In5AlN6 in Pm; HSE06; crystal density 6.514 g/cm3; mean nearest-neighbour (NN) spacing 2.062 Å; a-axis lattice constant 5.985 Å; lattice parameter b 3.446 Å; unit-cell edge length c 8.467 Å; angle β between the conventional lattice vectors a and c 90.00 degrees
HgIrSe4 in P2/m, #10; PBEsol; crystal density 8.952 g/cm3; mean nearest-neighbour (NN) spacing 2.494 Å; a-axis lattice constant 4.760 Å; lattice parameter b 3.797 Å; unit-cell edge length c 7.308 Å; angle β between the conventional lattice vectors a and c 95.47 degrees
ZrCrNb2C4 in C2/m; PBEsol; crystal density 7.200 g/cm3; mean nearest-neighbour (NN) spacing 2.173 Å; a-axis lattice constant 10.33 Å; lattice parameter b 3.154 Å; unit-cell edge length c 5.415 Å; angle β between the conventional lattice vectors a and c 99.61 degrees
GaIn4B2P7 in Imm2, #44; r2SCAN; crystal density 4.494 g/cm3; mean nearest-neighbour (NN) spacing 2.259 Å; a-axis lattice constant 3.814 Å; lattice parameter b 27.26 Å; unit-cell edge length c 5.455 Å; mean distance between the P site and its first-shell neighbors 2.330 Å
SnNiFe2 in P4/mmm, #123; r2SCAN; crystal density 8.809 g/cm3; mean nearest-neighbour (NN) spacing 2.589 Å; a-axis lattice constant 3.662 Å; unit-cell edge length c 4.064 Å; average Fe-site bond length (12 nearest neighbors) 2.687 Å
Ga2Al2Co2Mn in F222, #22; PBEsol; crystal density 6.727 g/cm3; mean nearest-neighbour (NN) spacing 2.422 Å; a-axis lattice constant 7.957 Å; lattice parameter b 7.966 Å; unit-cell edge length c 11.41 Å
CdSnAs2 (cadmium tin arsenide) in Ama2, #40; r2SCAN; crystal density 5.540 g/cm3; mean nearest-neighbour (NN) spacing 2.608 Å; a-axis lattice constant 8.688 Å; lattice parameter b 8.667 Å; unit-cell edge length c 12.13 Å; vs experiment: CdSnAs2 (chalcopyrite, I-42d): density 5.72 g/cm³
Mg2Cd3Se5 in Imm2, #44; HSE06; crystal density 4.652 g/cm3; mean nearest-neighbour (NN) spacing 2.599 Å; a-axis lattice constant 4.295 Å; lattice parameter b 21.46 Å; unit-cell edge length c 6.048 Å; average Mg-site bond length (4 nearest neighbors) 2.577 Å